* NaHTe (space group R3m): r²SCAN formation energy from the elements -0.5 eV atom⁻¹
* Hf5Si3N (space group P63/mcm): r²SCAN+rVV10 formation energy from the elements -1.1 eV atom⁻¹
* SrTe2Cl (space group Cmcm): r²SCAN+rVV10 formation energy from the elements -1.5 eV atom⁻¹
* monoclinic Ag2TmAsSe4 (space group P2): r²SCAN formation energy from the elements -0.7 eV atom⁻¹
* rhombohedral AcB3S6 (space group R3): r²SCAN formation energy from the elements -1.1 eV atom⁻¹
* triclinic Li2WO4·H2O (space group P1): GGA-PBEsol formation energy from the elements -1.9 eV atom⁻¹
* LaCl2 (space group I4/mmm): r²SCAN+rVV10 formation energy from the elements -2.5 eV atom⁻¹
* monoclinic YSbF6 (space group Pm): r²SCAN formation energy from the elements -3.4 eV atom⁻¹
* orthorhombic Sn2Sr (space group Cmcm): r²SCAN+rVV10 formation energy from the elements -0.5 eV atom⁻¹
* hexagonal SrNaAs (space group P-62m): r²SCAN+rVV10 formation energy from the elements -1.1 eV atom⁻¹
* trigonal ZrNa2Br6 (space group P-31m): rev-vdW-DF2 formation energy from the elements -1.5 eV atom⁻¹
* orthorhombic ordered Ba0.5Sr0.5Cd2 (space group Imm2): r²SCAN formation energy from the elements -0.4 eV atom⁻¹
* Ga4Ge3O12 (space group C2/m): r²SCAN formation energy from the elements -1.9 eV atom⁻¹
* Ni8Ga9 (space group P-3m1): r²SCAN formation energy from the elements -0.4 eV atom⁻¹
* tetragonal Sn2InCa (space group P4/mmm): GGA-PBEsol formation energy from the elements -0.4 eV atom⁻¹
* rhombohedral SnPbF4 (space group R-3m): r²SCAN+rVV10 formation energy from the elements -2.4 eV atom⁻¹
* orthorhombic Mg2NF (space group Pmma): r²SCAN formation energy from the elements -1.9 eV atom⁻¹
* tetragonal CuNiSrAs2 (space group I-4m2): r²SCAN formation energy from the elements -0.7 eV atom⁻¹
* TiNbRu2 (space group Fm-3m): GGA-PBEsol formation energy from the elements -0.5 eV atom⁻¹
* CsGa3Ge3Te2 (space group Amm2): r²SCAN formation energy from the elements -0.3 eV atom⁻¹
* Na4O(NO2)2 (space group Fmmm): r²SCAN+rVV10 formation energy from the elements -1.1 eV atom⁻¹
* trigonal Cs2TeBr6 (space group P-3m1): r²SCAN formation energy from the elements -1.2 eV atom⁻¹
* hexagonal ZnHf6Sb2 (space group P-62m): r²SCAN formation energy from the elements -0.5 eV atom⁻¹
* cubic PtTcTi2 (space group Fm-3m): r²SCAN formation energy from the elements -0.8 eV atom⁻¹
* cubic IrRuP (space group F-43m): r²SCAN formation energy from the elements -0.4 eV atom⁻¹
* rhombohedral HgBi2Te4 (space group R-3m): optB88-vdW formation energy from the elements -0.2 eV atom⁻¹
* rhombohedral Zr2GeTe2 (space group R-3m): r²SCAN+rVV10 formation energy from the elements -1.0 eV atom⁻¹
* tetragonal Cd2LiSbTe (space group P-4m2): r²SCAN formation energy from the elements -0.4 eV atom⁻¹
* orthorhombic NbCaO3 (space group Imma): r²SCAN formation energy from the elements -3.0 eV atom⁻¹
* cubic Ir6RhOs (space group Fm-3m): r²SCAN formation energy from the elements 0.0 eV atom⁻¹
* YPaIr2Ge4 (space group Immm): r²SCAN formation energy from the elements -0.8 eV atom⁻¹
* monoclinic VSbO4 (space group C2): r²SCAN formation energy from the elements -2.0 eV atom⁻¹